Te$_{2}$As$_{2}$Se, Sb-for-Te substitution in a sheet, 1 in 24 by r²SCAN -> WF 5.1 eV
rhombohedral Sn$_{2}$AsTe(11-20) slab (R3m, no. 160), 4.1 Å film by r²SCAN -> WF 4.8 eV
tetragonal HfAgZn(110) slab (I4mm, no. 107), 10.8 Å film by r²SCAN+rVV10 -> WF 4.2 eV
orthorhombic Au$_{7}$Zn$_{2}$Ga$_{2}$(010) slab (Imm2, no. 44), 12.4 Å film by HISS -> WF 4.8 eV
Sc$_{2}$Al$_{3}$Ge$_{2}$, (100) surface slab, about 10 Å thick (on the ordered crystal's own axes), with In for the outermost Al by GGA-PBEsol -> WF 4.1 eV
Y$_{3}$PtZn$_{3}$Si$_{2}$, (10-10) surface slab, about 12 Å thick (on the ordered crystal's own axes), with La for the outermost Y by r²SCAN -> WF 2.4 eV
tetragonal MgZr$_{4}$Cu(110) slab (P4/mmm, no. 123), 8.8 Å film by GGA-PBEsol -> WF 3.6 eV
cubic ScHfIrCo(110) slab (F-43m, no. 216), 9.0 Å film by r²SCAN -> WF 4.1 eV
tetragonal CoNi$_{3}$(110) slab (P4/mmm, no. 123), 3.5 Å film by GGA-PBEsol -> WF 5.0 eV
trigonal ZrNb$_{2}$MoN$_{4}$(11-20) slab (P3m1, no. 156), 6.0 Å film by HSE -> WF 3.8 eV
monoclinic TiIrAu(100) slab (C2/m, no. 12), 4.4 Å film by r²SCAN -> WF 4.7 eV
tetragonal Pt$_{3}$Cu(110) slab (P4/mmm, no. 123), 5.8 Å film by vdW-DF2 -> WF 5.8 eV